Simulation summary

When the (11-20) surface of GaAlAsSb (space group R3m) (4.1 Å film) is calculated with DFT-LDA, the computed E_gap is 1.41 eV.